First-principles data

Within r2SCAN-D4//ωB97X-D3(BJ), the gas-phase ligand exchange TaH2F3 + SiH4 → TaH3F2 + SiH3F (remark: not checked against measurements) is found to have a reaction enthalpy at 298 K of 58.0 kJ/mol.

the gas-phase silylation NiCl2 + SiHCl3 → Ni(SiCl3)Cl + HCl was studied in ωB97M-V//ωB97X-D3(BJ) (remark: not checked against measurements; an atom bridges the metal and another atom in the product), where its reaction enthalpy at 298 K equals 99.6 kJ/mol, its Gibbs energy of reaction at 100 °C and 1 bar equals 104.1 kJ/mol, its Gibbs energy of reaction at 200 °C and 1 bar equals 105.3 kJ/mol, its Gibbs energy of reaction at 300 °C and 1 bar equals 106.4 kJ/mol and its Gibbs energy of reaction at 400 °C and 1 bar equals 107.6 kJ/mol.

Ta(CH3O)5 + OH → Ta(CH3O)4(HCHO) + H2O (abstraction, gas phase) was studied in PW6B95-D3(BJ)//ωB97X-D3(BJ) (remark: the same calculation in ωB97M-V missed its lab check on transition metals' reaction enthalpies), where its reaction enthalpy at 298 K equals -102.0 kJ/mol.

the gas-phase oxidative addition Ir(hfac)(CO)2 + Si2H6 → Ir(SiH3)2(hfac)(CO)2 (hfac: hexafluoroacetylacetonate) was studied in PBE0-D3(BJ)//ωB97X-D3(BJ) (remark: the same calculation in ωB97M-V missed its lab check on transition metals' reaction enthalpies), where its reaction enthalpy at 298 K equals -67.7 kJ/mol.

Within PW6B95-D3(BJ)//ωB97X-D3(BJ), the gas-phase ligand exchange MoF5 + SiH(CH3)3 → MoHF4 + SiF(CH3)3 (remark: not checked against measurements) is found to have a reaction enthalpy at 298 K of -64.9 kJ/mol.

the gas-phase protolysis Ti(NH2)2F2 + NH3 → Ti(NH2)3F + HF was studied in CCSD(T)//ωB97X-D3(BJ) (remark: the same calculation in ωB97M-V missed its lab check on transition metals' reaction enthalpies), where its reaction enthalpy at 298 K equals 94.4 kJ/mol.

Within r2SCAN-D4//ωB97X-D3(BJ), the reaction of SiF4 with (CH3)3CNH2 to form SiF3NHC(CH3)3 and HF in the gas phase is found to have a reaction enthalpy at 298 K of 65.7 kJ/mol.

Within r2SCAN-D4//ωB97X-D3(BJ), the reaction of VCl4 with H2O2 to form V(OOH)Cl3 and HCl in the gas phase (remark: the same calculation in ωB97M-V missed its lab check on transition metals' reaction enthalpies) is found to have a reaction enthalpy at 298 K of -25.9 kJ/mol.

Within ωB97M-V//ωB97X-D3(BJ), the gas-phase protolysis Si(CH3)3(N(CH3)2) + CH3C(O)OH → Si(CH3)2(N(CH3)2)(OC(CH3)(O)) + CH4 is found to have a reaction enthalpy at 298 K of -120.4 kJ/mol, a Gibbs energy of reaction at 100 °C and 1 bar of -106.8 kJ/mol, a Gibbs energy of reaction at 200 °C and 1 bar of -102.7 kJ/mol, a Gibbs energy of reaction at 300 °C and 1 bar of -98.5 kJ/mol and a Gibbs energy of reaction at 400 °C and 1 bar of -94.2 kJ/mol.

Within ωB97M-V//ωB97X-D3(BJ), the gas-phase silylation Ir(acac)(cod) + SiHCl3 → Ir(SiCl3)(cod) + Hacac (Hacac: acetylacetone (enol), acac: acetylacetonate, cod: 1,5-cyclooctadiene) (remark: not checked against measurements; an atom bridges the metal and another atom in the product) is found to have a reaction enthalpy at 298 K of 95.3 kJ/mol, a Gibbs energy of reaction at 100 °C and 1 bar of 82.6 kJ/mol, a Gibbs energy of reaction at 200 °C and 1 bar of 79.6 kJ/mol, a Gibbs energy of reaction at 300 °C and 1 bar of 76.7 kJ/mol and a Gibbs energy of reaction at 400 °C and 1 bar of 73.9 kJ/mol.

the reaction of ScBr3 with PH3 to form Sc(PH2)Br2 and HBr in the gas phase was studied in ωB97M-V//ωB97X-D3(BJ) (remark: this method missed its lab check on transition metals' reaction enthalpies), where its reaction enthalpy at 298 K equals 155.9 kJ/mol, its Gibbs energy of reaction at 100 °C and 1 bar equals 147.2 kJ/mol, its Gibbs energy of reaction at 200 °C and 1 bar equals 144.7 kJ/mol, its Gibbs energy of reaction at 300 °C and 1 bar equals 141.9 kJ/mol and its Gibbs energy of reaction at 400 °C and 1 bar equals 139.1 kJ/mol.

Within r2SCAN-D4//ωB97X-D3(BJ), the gas-phase protolysis Ir(acac)(cod) + (CH3)2NNH2 → Ir(CH3N(CH3)NH)(cod) + Hacac (Hacac: acetylacetone (enol), acac: acetylacetonate, cod: 1,5-cyclooctadiene) (remark: the same calculation in ωB97M-V missed its lab check on transition metals' reaction enthalpies) is found to have a reaction enthalpy at 298 K of 95.2 kJ/mol.

the gas-phase reaction CHCCHCCO → CHCCCCO + H was studied in PBE0-D3(BJ), where its reaction enthalpy at 298 K equals 320.2 kJ/mol and its reaction entropy at 298 K and 1 bar equals 113 J/(mol K).

the gas-phase oxidative addition IrCl3 + HI → IrHCl3I was studied in CCSD(T)//ωB97X-D3(BJ) (remark: the same calculation in ωB97M-V missed its lab check on transition metals' reaction enthalpies; strong spin-orbit coupling is left out), where its reaction enthalpy at 298 K equals -64.8 kJ/mol.

Within ωB97M-V//ωB97X-D3(BJ), the gas-phase protolysis of Rh(cod)Cp by PH3 to Rh(PH2)(cod) + C5H6 (cod: 1,5-cyclooctadiene) (remark: this method missed its lab check on transition metals' reaction enthalpies) is found to have a reaction enthalpy at 298 K of 156.4 kJ/mol, a Gibbs energy of reaction at 100 °C and 1 bar of 142.6 kJ/mol, a Gibbs energy of reaction at 200 °C and 1 bar of 138.5 kJ/mol, a Gibbs energy of reaction at 300 °C and 1 bar of 134.3 kJ/mol and a Gibbs energy of reaction at 400 °C and 1 bar of 130.1 kJ/mol.

the reaction of GeCl3OH with H2O to form GeCl2(OH)2 and HCl in the gas phase was studied in CCSD(T)//ωB97X-D3(BJ), where its reaction enthalpy at 298 K equals 20.1 kJ/mol.

the reaction of MoBr4 with HCl to form MoBr3Cl and HBr in the gas phase was studied in ωB97M-V//ωB97X-D3(BJ) (remark: this method missed its lab check on transition metals' reaction enthalpies), where its reaction enthalpy at 298 K equals 5.7 kJ/mol, its Gibbs energy of reaction at 100 °C and 1 bar equals -0.2 kJ/mol, its Gibbs energy of reaction at 200 °C and 1 bar equals -2.0 kJ/mol, its Gibbs energy of reaction at 300 °C and 1 bar equals -3.8 kJ/mol and its Gibbs energy of reaction at 400 °C and 1 bar equals -5.6 kJ/mol.

gas-phase ligand exchange between NbHCl4 and SiH4 to form NbH2Cl3 and SiH3Cl was studied in PBE0-D3(BJ)//ωB97X-D3(BJ) (remark: not checked against measurements), where its reaction enthalpy at 298 K equals 46.7 kJ/mol.

Within PBE0-D3(BJ)//ωB97X-D3(BJ), gas-phase ligand exchange between ReCl5 and SiH(CH3)3 to form ReHCl4 and SiCl(CH3)3 (remark: not checked against measurements; strong spin-orbit coupling is left out) is found to have a reaction enthalpy at 298 K of -52.0 kJ/mol.

Within PW6B95-D3(BJ)//ωB97X-D3(BJ), the gas-phase reaction Ru(C2H5)Cp(CO) + Si(NH2)(OSiH3)3 → RuH(NHSi(OSiH3)3)(C2H5)Cp(CO) (second reactant: a molecular model of an amino group on oxide; surface modeled: silicon oxynitride) (remark: not checked against measurements; a species has a lower, rearranged form) is found to have a reaction enthalpy at 298 K of 45.3 kJ/mol.

Within PBE0-D3(BJ)//ωB97X-D3(BJ), the Ta(CH2)(CH3)2Cl2 + HCl abstraction channel of the gas-phase Cl + Ta(CH3)3Cl2 reaction (remark: the same calculation in ωB97M-V missed its lab check on transition metals' reaction enthalpies) is found to have a reaction enthalpy at 298 K of -30.4 kJ/mol.

Ta(CH3)3Cl2 + SiCl3 → Ta(CH3)3Cl + SiCl4 (abstraction, gas phase) was studied in ωB97M-V//ωB97X-D3(BJ) (remark: this method missed its lab check on transition metals' reaction enthalpies; strong spin-orbit coupling is left out), where its reaction enthalpy at 298 K equals -46.5 kJ/mol, its Gibbs energy of reaction at 100 °C and 1 bar equals -50.2 kJ/mol, its Gibbs energy of reaction at 200 °C and 1 bar equals -51.9 kJ/mol, its Gibbs energy of reaction at 300 °C and 1 bar equals -53.8 kJ/mol and its Gibbs energy of reaction at 400 °C and 1 bar equals -55.8 kJ/mol.

Within r2SCAN-D4//ωB97X-D3(BJ), the gas-phase reaction of Rh(C2H4)(acac) with H2S to give RhH(C2H4)(acac)(SH) (acac: acetylacetonate) (remark: the same calculation in ωB97M-V missed its lab check on transition metals' reaction enthalpies) is found to have a reaction enthalpy at 298 K of -137.5 kJ/mol.

the gas-phase reaction between YCl3 and SiCl2 yielding the insertion product Y(SiCl3)Cl2 was studied in r2SCAN-D4//ωB97X-D3(BJ) (remark: the same calculation in ωB97M-V missed its lab check on transition metals' reaction enthalpies; a species has a lower isomer; the bond is only partly broken in the product), where its reaction enthalpy at 298 K equals -94.7 kJ/mol.